First-principles data

When perovskite SrHfO3 with 1 Ca for Hf and 1 O vacancy in 8 formula units (lowest arrangement found, stress-free, space group P1, pseudocubic axes a ≤ b ≤ c) is calculated with r2SCAN+rVV10 (remark: this method missed its lab check), the soft phonon frequency for polarization along a is 46 cm^-1, the wavenumber of the soft transverse optical phonon polarised along b is 206 cm^-1, the ω_soft (E ∥ c) is 73 cm^-1, the relative weight of the soft mode in the phonon part of the permittivity (E ∥ a) is 0.15, the relative contribution of the soft mode to the lattice dielectric constant along b is 0.11 and the relative contribution of the soft mode to the lattice dielectric constant along c is 0.09.
When fluorine-doped TiO2 anatase (4 F in place of oxygen and 1 vacant titanium site in 16 formula units) (relaxed to zero stress, lowest-energy configuration sampled, SG C2, axes as in ideal anatase, a ≤ b) is calculated with DFT-LDA (remark: the same calculation in r2SCAN+rVV10 missed its lab check), the soft phonon frequency for polarization along a is 255 cm^-1, the wavenumber of the soft transverse optical phonon polarised along b is 255 cm^-1, the ω_soft (E ∥ c) is 337 cm^-1, the relative weight of the soft mode in the phonon part of the permittivity (E ∥ a) is 0.16, the relative contribution of the soft mode to the lattice dielectric constant along b is 0.16 and the relative contribution of the soft mode to the lattice dielectric constant along c is 0.32.
We ran DFT-LDA on rutile TiO2 with 4 Ga for Ti and 4 Ta for Ti in 8 formula units (lowest arrangement found, stress-free, space group P-421m, the ideal rutile cell's axes a ≤ b) (remark: the same calculation in r2SCAN+rVV10 missed its lab check; undoped rutile TiO2 comes out much too soft) and found that its soft phonon frequency for polarization along a is 99 cm^-1, its wavenumber of the soft transverse optical phonon polarised along b is 99 cm^-1, its ω_soft (E ∥ c) is 292 cm^-1, its relative weight of the soft mode in the phonon part of the permittivity (E ∥ a) is 0.21, its relative contribution of the soft mode to the lattice dielectric constant along b is 0.21 and its relative contribution of the soft mode to the lattice dielectric constant along c is 0.28.
We ran r2SCAN+rVV10 on zinc-doped TiO2 anatase (1 Zn in place of titanium and 1 vacant oxygen site in 8 formula units) (lowest-energy ordering found, mechanically free, monoclinic Cm, ideal anatase axes chosen so that a ≤ b) (remark: this method missed its lab check; the cell is polar, so this may be a frozen ferroelectric's response) and found that its soft phonon frequency for polarization along a is 176 cm^-1, its wavenumber of the soft transverse optical phonon polarised along b is 47 cm^-1, its ω_soft (E ∥ c) is 280 cm^-1, its relative weight of the soft mode in the phonon part of the permittivity (E ∥ a) is 0.18, its relative contribution of the soft mode to the lattice dielectric constant along b is 0.12 and its relative contribution of the soft mode to the lattice dielectric constant along c is 0.14.
When zinc-doped TiO2 anatase (1 Zn in place of titanium and 1 vacant oxygen site in 16 formula units) (most favorable arrangement found, cell and ions relaxed, space group Pm, axes referred to ideal anatase, a ≤ b) is calculated with DFT-LDA (remark: the same calculation in r2SCAN+rVV10 missed its lab check; the cell is polar, so this may be a frozen ferroelectric's response), the soft phonon frequency for polarization along a is 260 cm^-1, the wavenumber of the soft transverse optical phonon polarised along b is 248 cm^-1, the ω_soft (E ∥ c) is 333 cm^-1, the relative weight of the soft mode in the phonon part of the permittivity (E ∥ a) is 0.26, the relative contribution of the soft mode to the lattice dielectric constant along b is 0.40 and the relative contribution of the soft mode to the lattice dielectric constant along c is 0.57.
We ran DFT-LDA on an anatase-based superlattice with TiO2 and HfO2 layers parallel to the (100) plane (1 and 1 cation planes in turn, stress-free, space group P21/m, the ideal anatase cell's axes) (remark: the same calculation in r2SCAN+rVV10 missed its lab check) and found that its soft phonon frequency for polarization along a is 148 cm^-1, its wavenumber of the soft transverse optical phonon polarised along b is 44 cm^-1, its ω_soft (E ∥ c) is 391 cm^-1, its relative weight of the soft mode in the phonon part of the permittivity (E ∥ a) is 0.20, its relative contribution of the soft mode to the lattice dielectric constant along b is 0.26 and its relative contribution of the soft mode to the lattice dielectric constant along c is 0.70.
We ran r2SCAN+rVV10 on SrTiO3 (perovskite, 4 f.u. cell, 1 Zr in place of Ti) (film orientation: (111), biaxial strain: 0%, SG: P1, axes: pseudocubic, a ≤ b ≤ c) (remark: this method missed its lab check; for one orientation of the dopants; the cell is polar, so this may be a frozen ferroelectric's response; r2SCAN+rVV10 missed a lab check of how strain shifts anatase's soft mode; omits the quantum motion that keeps real SrTiO3 non-polar) and found that its soft phonon frequency for polarization along a is 94 cm^-1, its wavenumber of the soft transverse optical phonon polarised along b is 94 cm^-1, its ω_soft (E ∥ c) is 55 cm^-1, its relative weight of the soft mode in the phonon part of the permittivity (E ∥ a) is 0.25, its relative contribution of the soft mode to the lattice dielectric constant along b is 0.39 and its relative contribution of the soft mode to the lattice dielectric constant along c is 0.11.
When SrTiO3 (perovskite, 8 f.u. cell, 3 Hf in place of Ti) (stress-free P1 structure, one SQS configuration, axes of the pseudocubic cell with a ≤ b ≤ c) is calculated with r2SCAN+rVV10 (remark: this method missed its lab check; the cell is polar, so this may be a frozen ferroelectric's response; omits the quantum motion that keeps real SrTiO3 non-polar), the soft phonon frequency for polarization along a is 90 cm^-1, the wavenumber of the soft transverse optical phonon polarised along b is 149 cm^-1, the ω_soft (E ∥ c) is 190 cm^-1, the relative weight of the soft mode in the phonon part of the permittivity (E ∥ a) is 0.13, the relative contribution of the soft mode to the lattice dielectric constant along b is 0.16 and the relative contribution of the soft mode to the lattice dielectric constant along c is 0.29.
We ran r2SCAN+rVV10 on Ruddlesden-Popper Sr4Ti3O10 ((001) film at -3% biaxial strain, space group Cmce, the ideal Ruddlesden-Popper cell's axes a ≤ b) (remark: this method missed its lab check; the Ruddlesden-Popper cell can't hold tilts that may lower it; r2SCAN+rVV10 missed a lab check of how strain shifts anatase's soft mode) and found that its soft phonon frequency for polarization along a is 206 cm^-1, its wavenumber of the soft transverse optical phonon polarised along b is 206 cm^-1, its ω_soft (E ∥ c) is 110 cm^-1, its relative weight of the soft mode in the phonon part of the permittivity (E ∥ a) is 0.16, its relative contribution of the soft mode to the lattice dielectric constant along b is 0.16 and its relative contribution of the soft mode to the lattice dielectric constant along c is 0.12.
When rutile TiO2 ((001) film at -1% biaxial strain, space group P42/mnm, the ideal rutile cell's axes a ≤ b) is calculated with GGA-PBEsol (remark: the same calculation in r2SCAN+rVV10 missed its lab check; r2SCAN+rVV10 missed a lab check of how strain shifts anatase's soft mode; undoped rutile TiO2 comes out much too soft), the soft phonon frequency for polarization along a is 109 cm^-1, the wavenumber of the soft transverse optical phonon polarised along b is 109 cm^-1, the ω_soft (E ∥ c) is 85 cm^-1, the relative weight of the soft mode in the phonon part of the permittivity (E ∥ a) is 0.98, the relative contribution of the soft mode to the lattice dielectric constant along b is 0.98 and the relative contribution of the soft mode to the lattice dielectric constant along c is 1.
We ran GGA-PBEsol on the perovskite modification of SrSnO3 (P21/m phase, (001) film, biaxial strain of -2%, a ≤ b in pseudocubic notation) (remark: the same calculation in r2SCAN+rVV10 missed its lab check; r2SCAN+rVV10 missed a lab check of how strain shifts anatase's soft mode) and found that its soft phonon frequency for polarization along a is 154 cm^-1, its wavenumber of the soft transverse optical phonon polarised along b is 147 cm^-1, its ω_soft (E ∥ c) is 206 cm^-1, its relative weight of the soft mode in the phonon part of the permittivity (E ∥ a) is 0.21, its relative contribution of the soft mode to the lattice dielectric constant along b is 0.30 and its relative contribution of the soft mode to the lattice dielectric constant along c is 0.13.
When a rutile TiO2 supercell (16 formula units) containing 1 oxygen vacancy and 2 Al substituting for Ti (lowest arrangement found, (100) film at -2% biaxial strain, space group Cm, the ideal rutile cell's axes) is calculated with GGA-PBEsol (remark: the same calculation in r2SCAN+rVV10 missed its lab check; the rutile cell can't hold a distortion that may lower it; the cell is polar, so this may be a frozen ferroelectric's response; r2SCAN+rVV10 missed a lab check of how strain shifts anatase's soft mode; undoped rutile TiO2 comes out much too soft), the soft phonon frequency for polarization along a is 73 cm^-1, the wavenumber of the soft transverse optical phonon polarised along b is 73 cm^-1, the ω_soft (E ∥ c) is 66 cm^-1, the relative weight of the soft mode in the phonon part of the permittivity (E ∥ a) is 0.56, the relative contribution of the soft mode to the lattice dielectric constant along b is 0.47 and the relative contribution of the soft mode to the lattice dielectric constant along c is 0.69.
We ran r2SCAN+rVV10 on perovskite BaTiO3 ((001) film clamped to the lattice of SrMoO3, space group Cm, pseudocubic axes a ≤ b) (remark: this method missed its lab check; the cell is polar, so this may be a frozen ferroelectric's response; r2SCAN+rVV10 missed a lab check of how strain shifts anatase's soft mode) and found that its soft phonon frequency for polarization along a is 126 cm^-1, its wavenumber of the soft transverse optical phonon polarised along b is 126 cm^-1, its ω_soft (E ∥ c) is 152 cm^-1, its relative weight of the soft mode in the phonon part of the permittivity (E ∥ a) is 0.60, its relative contribution of the soft mode to the lattice dielectric constant along b is 0.60 and its relative contribution of the soft mode to the lattice dielectric constant along c is 0.22.
We ran r2SCAN+rVV10 on Ruddlesden-Popper Sr2TiO4 with 2 Sn for Ti in 4 formula units (lowest arrangement found, stress-free, space group Cmmm, the ideal Ruddlesden-Popper cell's axes a ≤ b) (remark: this method missed its lab check; its symmetry isn't settled) and found that its soft phonon frequency for polarization along a is 111 cm^-1, its wavenumber of the soft transverse optical phonon polarised along b is 111 cm^-1, its ω_soft (E ∥ c) is 198 cm^-1, its relative weight of the soft mode in the phonon part of the permittivity (E ∥ a) is 0.12, its relative contribution of the soft mode to the lattice dielectric constant along b is 0.12 and its relative contribution of the soft mode to the lattice dielectric constant along c is 0.27.
We ran GGA-PBEsol on a rutile TiO2 supercell (8 formula units) with 2 In and 1 Mo substituting for Ti atoms (lowest-energy configuration found, zero stress, space group Imm2, ideal rutile axes a ≤ b) (remark: the same calculation in r2SCAN+rVV10 missed its lab check; the cell is polar, so this may be a frozen ferroelectric's response; undoped rutile TiO2 comes out much too soft) and found that its soft phonon frequency for polarization along a is 73 cm^-1, its wavenumber of the soft transverse optical phonon polarised along b is 73 cm^-1, its ω_soft (E ∥ c) is 68 cm^-1, its relative weight of the soft mode in the phonon part of the permittivity (E ∥ a) is 0.51, its relative contribution of the soft mode to the lattice dielectric constant along b is 0.51 and its relative contribution of the soft mode to the lattice dielectric constant along c is 0.34.
We ran DFT-LDA on anatase TiO2 co-doped with 1 Al on Ti and 1 Cl on O sites per 8 formula units (relaxed to zero stress, lowest-energy configuration sampled, SG P1, axes as in ideal anatase, a ≤ b) (remark: the same calculation in r2SCAN+rVV10 missed its lab check; the cell is polar, so this may be a frozen ferroelectric's response) and found that its soft phonon frequency for polarization along a is 283 cm^-1, its wavenumber of the soft transverse optical phonon polarised along b is 71 cm^-1, its ω_soft (E ∥ c) is 352 cm^-1, its relative weight of the soft mode in the phonon part of the permittivity (E ∥ a) is 0.27, its relative contribution of the soft mode to the lattice dielectric constant along b is 0.18 and its relative contribution of the soft mode to the lattice dielectric constant along c is 0.12.
When rutile TiO2 with 2 Sc for Ti and 2 Ta for Ti in 8 formula units (lowest arrangement found, stress-free, space group Ima2, the ideal rutile cell's axes a ≤ b) is calculated with GGA-PBEsol (remark: the same calculation in r2SCAN+rVV10 missed its lab check; functionals disagree on whether it's polar; the cell is polar, so this may be a frozen ferroelectric's response; undoped rutile TiO2 comes out much too soft), the soft phonon frequency for polarization along a is 108 cm^-1, the wavenumber of the soft transverse optical phonon polarised along b is 108 cm^-1, the ω_soft (E ∥ c) is 36 cm^-1, the relative weight of the soft mode in the phonon part of the permittivity (E ∥ a) is 0.10, the relative contribution of the soft mode to the lattice dielectric constant along b is 0.10 and the relative contribution of the soft mode to the lattice dielectric constant along c is 0.93.
When perovskite LaYO3 (stress-free, space group Pnma, pseudocubic axes a ≤ b ≤ c) is calculated with DFT-LDA (remark: the same calculation in r2SCAN+rVV10 missed its lab check), the soft phonon frequency for polarization along a is 137 cm^-1, the wavenumber of the soft transverse optical phonon polarised along b is 137 cm^-1, the ω_soft (E ∥ c) is 68 cm^-1, the relative weight of the soft mode in the phonon part of the permittivity (E ∥ a) is 0.28, the relative contribution of the soft mode to the lattice dielectric constant along b is 0.28 and the relative contribution of the soft mode to the lattice dielectric constant along c is 0.81.
When rock-salt MgO with 4 Be for Mg in 16 formula units (one quasi-random cell, (001) film at +1% biaxial strain, space group P1, pseudocubic axes a ≤ b) is calculated with GGA-PBEsol (remark: the same calculation in r2SCAN+rVV10 missed its lab check; r2SCAN+rVV10 missed a lab check of how strain shifts anatase's soft mode), the soft phonon frequency for polarization along a is 375 cm^-1, the wavenumber of the soft transverse optical phonon polarised along b is 259 cm^-1, the ω_soft (E ∥ c) is 428 cm^-1, the relative weight of the soft mode in the phonon part of the permittivity (E ∥ a) is 0.15, the relative contribution of the soft mode to the lattice dielectric constant along b is 0.07 and the relative contribution of the soft mode to the lattice dielectric constant along c is 0.07.
We ran GGA-PBEsol on anatase TiO2 with 1 Nd for Ti and 1 F for O in 8 formula units (lowest arrangement found, stress-free, space group Cm, the ideal anatase cell's axes a ≤ b) (remark: the same calculation in r2SCAN+rVV10 missed its lab check; the cell is polar, so this may be a frozen ferroelectric's response) and found that its soft phonon frequency for polarization along a is 127 cm^-1, its wavenumber of the soft transverse optical phonon polarised along b is 27 cm^-1, its ω_soft (E ∥ c) is 298 cm^-1, its relative weight of the soft mode in the phonon part of the permittivity (E ∥ a) is 0.14, its relative contribution of the soft mode to the lattice dielectric constant along b is 0.82 and its relative contribution of the soft mode to the lattice dielectric constant along c is 0.13.
When the perovskite modification of SrZrO3 (P21/m phase, (001) film, biaxial strain of -2%, a ≤ b in pseudocubic notation) is calculated with DFT-LDA (remark: the same calculation in r2SCAN+rVV10 missed its lab check; r2SCAN+rVV10 missed a lab check of how strain shifts anatase's soft mode), the soft phonon frequency for polarization along a is 155 cm^-1, the wavenumber of the soft transverse optical phonon polarised along b is 124 cm^-1, the ω_soft (E ∥ c) is 155 cm^-1, the relative weight of the soft mode in the phonon part of the permittivity (E ∥ a) is 0.18, the relative contribution of the soft mode to the lattice dielectric constant along b is 0.13 and the relative contribution of the soft mode to the lattice dielectric constant along c is 0.21.
When Ruddlesden-Popper Sr3Ti2O7 ((001) film at +2% biaxial strain, space group Cmc21, the ideal Ruddlesden-Popper cell's axes a ≤ b) is calculated with DFT-LDA (remark: the same calculation in r2SCAN+rVV10 missed its lab check; functionals give different space groups; the cell is polar, so this may be a frozen ferroelectric's response; r2SCAN+rVV10 missed a lab check of how strain shifts anatase's soft mode), the soft phonon frequency for polarization along a is 89 cm^-1, the wavenumber of the soft transverse optical phonon polarised along b is 89 cm^-1, the ω_soft (E ∥ c) is 201 cm^-1, the relative weight of the soft mode in the phonon part of the permittivity (E ∥ a) is 0.25, the relative contribution of the soft mode to the lattice dielectric constant along b is 0.25 and the relative contribution of the soft mode to the lattice dielectric constant along c is 0.27.
We ran GGA-PBEsol on a rutile TiO2 supercell (8 formula units) with 1 Ga and 1 Sb substituting for Ti atoms (lowest-energy configuration found, zero stress, space group Imm2, ideal rutile axes a ≤ b) (remark: the same calculation in r2SCAN+rVV10 missed its lab check; the cell is polar, so this may be a frozen ferroelectric's response; undoped rutile TiO2 comes out much too soft) and found that its soft phonon frequency for polarization along a is 36 cm^-1, its wavenumber of the soft transverse optical phonon polarised along b is 36 cm^-1, its ω_soft (E ∥ c) is 88 cm^-1, its relative weight of the soft mode in the phonon part of the permittivity (E ∥ a) is 0.23, its relative contribution of the soft mode to the lattice dielectric constant along b is 0.23 and its relative contribution of the soft mode to the lattice dielectric constant along c is 0.79.
When anatase-type TiO2 with Ti-site co-doping by 1 Ba and 2 Ta per 16 formula units (relaxed to zero stress, lowest-energy configuration sampled, SG P1, axes as in ideal anatase, a ≤ b) is calculated with GGA-PBEsol (remark: the same calculation in r2SCAN+rVV10 missed its lab check; the cell is polar, so this may be a frozen ferroelectric's response), the soft phonon frequency for polarization along a is 195 cm^-1, the wavenumber of the soft transverse optical phonon polarised along b is 143 cm^-1, the ω_soft (E ∥ c) is 302 cm^-1, the relative weight of the soft mode in the phonon part of the permittivity (E ∥ a) is 0.12, the relative contribution of the soft mode to the lattice dielectric constant along b is 0.10 and the relative contribution of the soft mode to the lattice dielectric constant along c is 0.26.
When a rutile TiO2 supercell (16 formula units) containing 1 oxygen vacancy and 2 Sc substituting for Ti (lowest-energy configuration found, relaxed to zero stress, space group P1, parent rutile axes with a ≤ b) is calculated with r2SCAN+rVV10 (remark: this method missed its lab check; the rutile cell can't hold a distortion that may lower it; the cell is polar, so this may be a frozen ferroelectric's response; undoped rutile TiO2 comes out much too soft), the soft phonon frequency for polarization along a is 203 cm^-1, the wavenumber of the soft transverse optical phonon polarised along b is 197 cm^-1, the ω_soft (E ∥ c) is 44 cm^-1, the relative weight of the soft mode in the phonon part of the permittivity (E ∥ a) is 0.10, the relative contribution of the soft mode to the lattice dielectric constant along b is 0.12 and the relative contribution of the soft mode to the lattice dielectric constant along c is 0.74.
When the perovskite modification of CaZrO3 (P21/c film in (111) orientation, strained -2% along both in-plane directions, a ≤ b ≤ c in the pseudocubic basis) is calculated with r2SCAN+rVV10 (remark: this method missed its lab check; r2SCAN+rVV10 missed a lab check of how strain shifts anatase's soft mode), the soft phonon frequency for polarization along a is 99 cm^-1, the wavenumber of the soft transverse optical phonon polarised along b is 202 cm^-1, the ω_soft (E ∥ c) is 202 cm^-1, the relative weight of the soft mode in the phonon part of the permittivity (E ∥ a) is 0.51, the relative contribution of the soft mode to the lattice dielectric constant along b is 0.15 and the relative contribution of the soft mode to the lattice dielectric constant along c is 0.15.
We ran r2SCAN+rVV10 on a rutile TiO2 supercell (8 formula units) containing 1 oxygen vacancy and 2 Sc substituting for Ti (lowest-energy arrangement considered, (101) film with in-plane lattice parameters fixed to those of SnO2, SG P1, axes as in ideal rutile) (remark: this method missed its lab check; r2SCAN+rVV10 missed a lab check of how strain shifts anatase's soft mode; undoped rutile TiO2 comes out much too soft) and found that its soft phonon frequency for polarization along a is 89 cm^-1, its wavenumber of the soft transverse optical phonon polarised along b is 89 cm^-1, its ω_soft (E ∥ c) is 256 cm^-1, its relative weight of the soft mode in the phonon part of the permittivity (E ∥ a) is 0.11, its relative contribution of the soft mode to the lattice dielectric constant along b is 0.11 and its relative contribution of the soft mode to the lattice dielectric constant along c is 0.38.
We ran DFT-LDA on perovskite-phase SrTiO3 with 1 gallium substituted for titanium and 1 hydrogen interstitial for every 4 formula units (lowest-energy ordering sampled, stress-free Pm structure, pseudocubic axes labeled so that a ≤ b ≤ c) (remark: the same calculation in r2SCAN+rVV10 missed its lab check; the cell is polar, so this may be a frozen ferroelectric's response; omits the quantum motion that keeps real SrTiO3 non-polar) and found that its soft phonon frequency for polarization along a is 141 cm^-1, its wavenumber of the soft transverse optical phonon polarised along b is 95 cm^-1, its ω_soft (E ∥ c) is 95 cm^-1, its relative weight of the soft mode in the phonon part of the permittivity (E ∥ a) is 0.29, its relative contribution of the soft mode to the lattice dielectric constant along b is 0.13 and its relative contribution of the soft mode to the lattice dielectric constant along c is 0.46.
We ran r2SCAN+rVV10 on MgO in the rock-salt structure with Be occupying 1 of the 16 Mg sites in the cell ((111) film at +1% biaxial strain, space group Cm, pseudocubic axes a ≤ b ≤ c) (remark: this method missed its lab check; r2SCAN+rVV10 missed a lab check of how strain shifts anatase's soft mode) and found that its soft phonon frequency for polarization along a is 380 cm^-1, its wavenumber of the soft transverse optical phonon polarised along b is 380 cm^-1, its ω_soft (E ∥ c) is 380 cm^-1, its relative weight of the soft mode in the phonon part of the permittivity (E ∥ a) is 0.14, its relative contribution of the soft mode to the lattice dielectric constant along b is 0.13 and its relative contribution of the soft mode to the lattice dielectric constant along c is 0.13.
When a rutile TiO2 supercell (8 formula units) with 1 Ge substituting for Ti (Cm phase, epitaxially strained in the (110) plane to match RuO2, ideal rutile parent axes ordered a ≤ b) is calculated with GGA-PBEsol (remark: the same calculation in r2SCAN+rVV10 missed its lab check; for one orientation of the dopants; the cell is polar, so this may be a frozen ferroelectric's response; r2SCAN+rVV10 missed a lab check of how strain shifts anatase's soft mode; undoped rutile TiO2 comes out much too soft), the soft phonon frequency for polarization along a is 33 cm^-1, the wavenumber of the soft transverse optical phonon polarised along b is 33 cm^-1, the ω_soft (E ∥ c) is 104 cm^-1, the relative weight of the soft mode in the phonon part of the permittivity (E ∥ a) is 0.29, the relative contribution of the soft mode to the lattice dielectric constant along b is 0.29 and the relative contribution of the soft mode to the lattice dielectric constant along c is 0.80.
When Zr-doped anatase TiO2 (3 Zr replacing Ti per 8 f.u.) (stress-free P2 structure, one SQS configuration, indexed on the ideal anatase cell with a ≤ b) is calculated with DFT-LDA (remark: the same calculation in r2SCAN+rVV10 missed its lab check), the soft phonon frequency for polarization along a is 38 cm^-1, the wavenumber of the soft transverse optical phonon polarised along b is 38 cm^-1, the ω_soft (E ∥ c) is 299 cm^-1, the relative weight of the soft mode in the phonon part of the permittivity (E ∥ a) is 0.21, the relative contribution of the soft mode to the lattice dielectric constant along b is 0.21 and the relative contribution of the soft mode to the lattice dielectric constant along c is 0.39.
We ran DFT-LDA on a perovskite SrTiO3/LaAlO3 (110) superlattice (1 and 1 cation planes in turn, stress-free, space group Pmma, pseudocubic axes a ≤ b) (remark: the same calculation in r2SCAN+rVV10 missed its lab check; its symmetry isn't settled; omits the quantum motion that keeps real SrTiO3 non-polar) and found that its soft phonon frequency for polarization along a is 108 cm^-1, its wavenumber of the soft transverse optical phonon polarised along b is 108 cm^-1, its ω_soft (E ∥ c) is 158 cm^-1, its relative weight of the soft mode in the phonon part of the permittivity (E ∥ a) is 0.26, its relative contribution of the soft mode to the lattice dielectric constant along b is 0.26 and its relative contribution of the soft mode to the lattice dielectric constant along c is 0.59.